Calculated properties

| Formula | System | Theory | Remark | Segregation energy from a substitutional site in bulk Si (negative if bound) (most stable site) [eV] |
|---|---|---|---|---|
| As substituting for Si at the Σ5 (001) twist grain boundary in diamond-cubic Si | charge +1, one solute atom per 1.48 nm² | DFT-HSE06 | not checked against measurements; no finite-size charge correction | -0.26 |